Simulation summary

sapphire (Al2O3), silver atom occupying an aluminum lattice site, charge -1, spin 1/2, about C1 symmetry, nucleus: O with 3 Al at 1.79 to 1.91 Å and 1 Ag at 2.08 Å, 2.08 Å from the atom with the most spin by DFT-HSE06 → isotropic ¹⁷O hyperfine coupling a -20.9 MHz, axial ¹⁷O hyperfine coupling b (A∥ = a + 2b) -11.4 MHz, quadrupole coupling eQVzz/h of ¹⁷O 1.88 MHz, field-gradient asymmetry η 0.76, net spin on the atom (in its Voronoi cell) 0.059 electrons, net s spin on the atom (in its PAW sphere) 0.003 electrons
zircon-type HfSiO4, lanthanum atom occupying a hafnium lattice site paired with a lanthanum atom occupying a hafnium lattice site, charge 0, spin 1, about C1 symmetry, nucleus: O with 1 Si at 1.60 Å, 1 Hf at 2.11 Å and 1 La at 2.52 Å, 7.0 Å from the atom with the most spin by DFT-HSE06 (remark: the defect's images may have set the spin's place) → isotropic ¹⁷O hyperfine coupling a -6.38 MHz, axial ¹⁷O hyperfine coupling b (A∥ = a + 2b) -14.9 MHz, quadrupole coupling eQVzz/h of ¹⁷O 3.94 MHz, field-gradient asymmetry η 0.73, net spin on the atom (in its Voronoi cell) 0.174 electrons, net s spin on the atom (in its PAW sphere) 0.003 electrons